First-principles data

r²SCAN+rVV10 run on clean Si(001)-(2×1) under −3.0% biaxial strain, reaction P (adatom) + Si (top layer) → P (top layer) + Si (adatom) (an adatom's exchange into the top layer), 2.22 nm² cell finished: ZPE correction to the barrier = -0.03 eV, difference in zero-point energy between products and reactants (products minus reactants) = -0.01 eV
ωB97M-V//ωB97X-D3(BJ) run on gaseous HfMe2, name: dimethylhafnium (remark: not checked against measurements) finished: anion VDE = 0.38 eV
r2SCAN meta-GGA run on low-density a-InGaZnO4 (ρ = 4.75 g/cm³), Zn atom (neighbours O at 1.84, 1.86 and 1.89 Å; nearest metal Zn at 2.71 Å; 2.8 Å from the defect) at an O vacancy (charge +2; the missing O was bonded to 1 Ga and 2 Zn; nearest metals Ga at 2.5 Å, Zn at 2.8 Å, Zn at 2.9 Å, In at 3.0 Å and Ga at 3.7 Å) (remark: not checked against measurements; a learned potential made the glass; without the cell's charged background, about 0.2 eV higher per unit of positive charge; with the core hole its sign may differ) finished: initial-state ΔBE(Zn 1s) vs. the Zn mean in the defect-free film = 0.99 eV, initial-state ΔBE(Zn 1s) vs. the same atom without the defect = 1.15 eV
r²SCAN+rVV10 run on cation-codoped polar orthorhombic HfO2 containing Si (6.25% of cation sites) and Ce (6.25% of cation sites), stress-free, one quasi-random Hf28Si2Ce2O64 cell finished: ⟨Z*⟩ of Si = 3.93 e, ⟨Z*⟩ of Hf = 5.21 e, ⟨Z*⟩ of Ce = 5.52 e, ⟨Z*⟩ of O = -2.57 e
ωB97M-V//ωB97X-D3(BJ) run on gas-phase dissociation SiBr(OMe)⁺ → Si(OMe) + Br⁺ (remark: not checked against measurements) finished: dissociation energy D_0 = 6.67 eV
ωB97X-D3(BJ) run on gaseous In(NHMe)⁺, doublet, cation of: (methylamido)indium finished: zero point energy (ZPE) = 1.387 eV, smallest harmonic wavenumber = 108 cm-1, highest harmonic frequency ω_max = 3476 cm-1
HISS run on an O vacancy near the interface of amorphous SiO2 on amorphous InGaZnO4, 6.3 Å into the amorphous InGaZnO4 from interface 2, at a site bonded to 2 In + 2 Zn (remark: one site in one model; one charge is only metastable; the glass itself may hold the carrier; not converged with the cell's size; an unsure charge correction; a lower structure may be missing; the same calculation in HSE06 missed its lab check) finished: +2/0 trap level above the valence band edge of amorphous InGaZnO4 = 3.78 eV
DD-RSH-CAM run on Si2ON2 (space group Cmc21), Ce on Si's site (remark: the carriers may be the host's own; a charge may not be stable; not checked against measurements) finished: most positive thermodynamically stable charge state = 4 e
RPBE on rescaled rev-vdW-DF2 geometries run on Sc-terminated ScSi(010) with one Si atom 0.4 Å below the surface replaced by W, axes c < a < b (remark: the same calculation in rev-vdW-DF2 missed its lab check on pure metals; reference state: run without spin, though it may be magnetic) finished: solute segregation energy (zero at the corresponding site 5.4 Å deep, negative where this site is more stable) = -0.13 eV
ωB97X-D3(BJ) run on the product complex of the gas-phase ligand exchange Nb((CH3)3CN)(N(CH3)2)3 + SiH2Cl2 → Nb((CH3)3CN)(N(CH3)2)2Cl + SiH2ClN(CH3)2, singlet finished: Si-N internuclear distance for the bond formed in going from reactants to products = 1.82 angstrom, Mayer bond order (MBO) of the Si–N bond created during the reaction = 0.81
r²SCAN-D4/SMD//B3LYP-D4 run on aqueous cleavage of the Ge-S bond of Ge(OH)3-SGeH3 (a cluster model of sulfur-passivated germanium) by HF with H3O⁺, 3 further explicit waters, etchant at 1 mol/L, its parts already together, associative path (remark: this method missed its lab check; in ωB97M-V/SMD it lies below a neighboring minimum, so is no barrier from that side) finished: first transition-state free energy with respect to infinitely separated reactants (germanium–fluorine bond formation and hydrogen transfer, 25 °C) = 36.0 kJ/mol, Gibbs free energy change from the isolated reactants to transition state 3 (germanium–sulfur bond scission) at 25 °C = 51.7 kJ/mol
harmonic transition-state theory on rev-vdW-DF2 run on reaction Ru(chd)* → Ru* + chd* on Ru(0001), chd: 1,3-cyclohexadiene (remark: this method missed its lab check on barriers) finished: log10(k_f/s⁻¹) at 200 °C = 7.8, log10(k_f/s⁻¹) at 300 °C = 8.5, log10(k_f/s⁻¹) at 400 °C = 9.0, common logarithm of the rate constant of the back reaction in s⁻¹ per site, at 300 °C and unit coverages = 7.4
GGA-PBEsol run on Al0.83Sc0.17N (wurtzite), Gd content 4.17% of cation sites, stress-free, one quasi-random Al38Sc8Gd2N48 cell, lowest unconstrained path found for polarization reversal in 48 formula units (remark: not checked against measurements) finished: ferroelectric switching barrier = 71.0 meV per formula unit
RPBE + defect scattering theory run on Si2 Ta1 (space group P6222, hexagonal), H interstitial (remark: not checked against measurements) finished: average residual resistivity per at.% over crystal directions, dilute limit = 3.28 μΩ cm per at.%
ωB97X-D3(BJ) run on the transition state of the gas-phase reaction Ru(C2H5)Cp(CO)2 + cyclo[CH2SiH2CH2SiH2] → Ru(CH2SiH2CH2SiH2CH2CH3)Cp(CO)2, singlet path, step 2 of 2; second reactant: a molecular model of a carbosilane ring of two Si; surface modeled: a low-k organosilicate finished: Si-C internuclear distance for the bond formed in going from reactants to products = 1.95 angstrom, Mayer bond order (MBO) of the Si–C bond created during the reaction = 0.93
r2SCAN meta-GGA run on In (space group I4/mmm, tetragonal), body-centred tetragonal structure, in tension along [100], other stresses relaxed (remark: not checked against measurements; in r2SCAN the structure is unstable, or nearly so, even before it's strained; so low a stress is rough, and there may be a later peak; the functionals may not fail in the same way; earlier instabilities weren't tested; the crystal gives way abruptly) finished: engineering strain at the peak of the tensile stress–strain curve = 2.5 %
PBE0-D3(BJ)//ωB97X-D3(BJ) run on the gas-phase dissociative ionization e⁻ + SiI2 → SiI + I⁺ + 2 e⁻ (remark: not checked against measurements) finished: thermodynamic energy threshold E_thr at 0 K = 13.24 eV
PBE0-D3(BJ)/SMD//B3LYP-D4 run on the aqueous cleavage of the Si-H bond of Si(SiH3)(CH3)(OH)-H (a cluster model of silicon with carbon) by F⁻, 3 further explicit waters, etchant at 1 mol/L, associative path (remark: this method missed its lab check; in ωB97M-V/SMD it lies below a neighboring minimum, so is no barrier from that side) finished: first transition-state free energy referenced to the reactants at infinite separation (silicon–fluorine bond formation, 25 °C) = 50.5 kJ/mol, G(TS3, H transfer) − G(isolated reactants) at 25 °C = 61.8 kJ/mol
collision-limit rate theory on ωB97M-V//ωB97X-D3(BJ) run on exchange reaction ScCl3(g) + AlH(CH3)2(g) → ScHCl2(g) + Al(CH3)2Cl(g) (remark: not checked against measurements; no saddle was found, and the real rate may be far lower; the pair may be trapped as a complex) finished: upper-bound log₁₀[k_∞(100 °C)/(cm³ molec⁻¹ s⁻¹)] = -14.8, upper-bound log₁₀[k_∞(200 °C)/(cm³ molec⁻¹ s⁻¹)] = -13.4, upper-bound log₁₀[k_∞(300 °C)/(cm³ molec⁻¹ s⁻¹)] = -12.5, upper-bound log₁₀[k_∞(400 °C)/(cm³ molec⁻¹ s⁻¹)] = -11.9
rev-vdW-DF2 run on surface reaction CH3C(C)NC_ads → CH3CC_ads + CN_ads at the Al/Co-terminated (110) surface of CoAl (remark: not checked against measurements; the program warned about an electronic state) finished: surface reaction energy ΔE, each adsorbate in its own cell = -0.17 eV
RPBE on rescaled rev-vdW-DF2 geometries run on H absorbed interstitially just under the Si-terminated (112) surface of MoSi2 (tetragonal), the most weakly bound atom of an adsorbed layer of 9.7 H atoms/nm² (8 per cell), with the others left on the surface, most stable site up to 2.15 Å deep (remark: the same calculation in rev-vdW-DF2 missed its lab check on pure metals) finished: energy referenced to hydrogen adsorbed on the surface = 1.08 eV
harmonic transition-state theory on optB88-vdW//rev-vdW-DF2 run on the reaction O3* → O2* + O* on Rh(111) precovered with 6.0 Cl per nm², 1.01 nm² cell (remark: the same calculation in rev-vdW-DF2 missed its lab check on clean surfaces' barriers; the saddle has no imaginary mode on a rigid slab; the saddle is mainly another motion than the bond's breaking) finished: common logarithm of the rate constant of the back reaction in s⁻¹ per site, at 300 °C and unit coverages = -5.7, log10 of the unblocked reaction probability per gas-surface encounter at 300 °C (no blocking by the layer) = 0.0
r2SCAN meta-GGA run on Ge, defect pair of substitutional C and a F interstitial, in its lowest form at each charge finished: min eig(P_ij), elastic dipole tensor, q = -1, E_F − E_VBM = 0 (positive for expansion) = -9.2 eV, intermediate principal value of the elastic dipole tensor (positive = expansive) for charge state -1, Fermi level at the VBM = -8.5 eV, largest elastic dipole eigenvalue at charge -1, Fermi energy at the valence-band maximum (positive if the lattice expands) = -8.1 eV
r2SCAN meta-GGA run on fcc Ir(111) / L10 TiAl(101) junction, listed from the bottom up, matched at 4:2 surface cells, strained by up to 2.5%, close-packed rows parallel (remark: an idealized interface) finished: d_int between the lower Ir and the upper TiAl = 2.09 angstrom, minimum Ir-Al interatomic distance, lower Ir to upper TiAl = 2.57 angstrom, minimum Ir-Ti interatomic distance, lower Ir to upper TiAl = 2.63 angstrom
HSE06 ΔSCF on r²SCAN+rVV10 geometries run on a-SiO2 (4.1 Si-CH3/nm²), C atom (in CH3; bonded to 3 H, and to Si of the surface) of reacted InMe3 (split into C2H6In (on O) and CH3 (on Si)), coverage 0.69 per nm² (remark: not checked against measurements; one small patch, and a learned potential made the glass; other products may be lower) finished: chemical shift ΔE_b of the C 1s core level relative to C with 3 H and one In as bonded neighbours in an isolated In(CH3)3 molecule = 0.39 eV
HSE06 hybrid DFT run on Σ19 (532)[-111] symmetric tilt grain boundary in rock-salt MgO (remark: from thin grains and few k-points, so it can be tenths of an eV off) finished: calculated gap energy E_g = 4.77 eV, highest occupied level relative to the bulk valence band maximum = 0.29 eV, lowest unoccupied level measured from the bulk CBM = -1.46 eV
DFT-LDA run on antipolar orthorhombic (Pbca) ZrO2 with Al on 6.25% of the cation sites and compensating vacancies on 1.56% of the O sites, clamped to the polar phase's (001) plane at +3% biaxial strain, in its own lowest orientation, one quasi-random Zr30Al2O63 cell (remark: not checked against measurements) finished: total energy minus that of the monoclinic film = 87.9 meV per formula unit
LAK on r²SCAN geometries run on amorphous In-Ga-Zn oxide (In:Ga:Zn = 1:3:2), Ga atom (with a share of the trapped electrons; neighbours O at 1.87, 1.91 and 1.97 Å; nearest metal Ga at 2.54 Å; 3.46 Å from the defect) at interstitial H (charge -1; as a hydroxyl; nearest metals Ga at 2.4 Å, In at 2.7 Å, In at 2.8 Å, Ga at 3.1 Å and Zn at 3.4 Å) (remark: such values missed their lab check; a learned potential made the glass; metals trap two of the electrons, and in HSE06 such forms are almost never as stable as charge +1; the sign means little, as η is near 1) finished: ⁷¹Ga quadrupole coupling C_Q (eQV_zz/h) = 18.8 MHz, η (EFG) = 1
r²SCAN + one-dimensional multiphonon theory with HSE06 coupling run on Si, Ge interstitial, net spin 1 μB at charge +1 and 0 μB at charge 0, in a metastable form at charge +1 (remark: one charge is never the lowest (negative U); one vibration describes it poorly; such values missed their lab check badly, and real capture can be far faster) finished: direct NMP hole capture cross section, 300 K, charge state 0 = 1e-14 cm²
DLPNO-CCSD(T)/CBS//B3LYP-D4 plus ωB97M-V/SMD solvation run on Si(NH2)2F-NH2 + H2O reaction in aqueous solution (Si–N cleavage, silicon nitride cluster model), 3 further explicit waters, in pure water, associative path (remark: this method missed its lab check) finished: G_rel of the reactant complex (RC) at 25 °C, with the infinitely separated reactants set to zero = 19.7 kJ/mol, first transition-state free energy referenced to the reactants at infinite separation (silicon–oxygen bond formation, 25 °C) = 48.3 kJ/mol, free-energy difference at 25 °C (first intermediate, an adduct, minus separated reactants) = 47.2 kJ/mol, ΔG‡ of TS2 (3 H transfers) measured from the separated reactants at 25 °C = 76.4 kJ/mol, relative free energy at 25 °C of the adduct formed as the second intermediate, with the sum of the isolated reactants set to zero = -24.9 kJ/mol, Gibbs free energy change from the isolated reactants to transition state 3 (silicon–nitrogen bond scission) at 25 °C = 2.0 kJ/mol
ωB97M-V//ωB97X-D3(BJ) run on dissociative ionisation of gas-phase C2Cl4 by electron impact, giving CCl2⁺, neutral CCl2 and 2 outgoing electrons, parent molecule: tetrachloroethylene finished: thermodynamic energy threshold E_thr at 0 K = 14.00 eV
optB88-vdW//rev-vdW-DF2 run on Co(Me-amd) adsorbed on Co/Si-terminated CoSi(100), Me-amd: N,N'-dimethylacetamidinate (remark: the same calculation in rev-vdW-DF2 missed its lab check) finished: ΔE_form (ref. Co(s), CH4(g), NH3(g), H2(g)) = 3.03 eV